{"compound": "aqueous [Hf(C4H5NO4)(OH)2(H2O)3]", "system": "dodecahedral, singlet, ligand bound by 1 amine N and 2 carboxyl O; ligand, in any protonation state: iminodiacetate", "method": "B3LYP-D4/C-PCM with 12 explicit outer waters", "mean length of the Hf–O bonds to the ligand's carboxyl donors [Å]": 2.174, "dav(Hf–N_amine) [Å]": 2.453, "average Hf–OH bond length [Å]": 2.100, "Hf–water bond distance (avg.) [Å]": 2.336, "number of H-bonds donated to outer-shell waters": 8, "H-bond count with outer waters (solute as acceptor)": 7}